Simulation summary

## Ag2PdO2 [Immm, orthorhombic], r2SCAN-optimized structure
QSGW with the vertex results
calculated Eg: 1.32 eV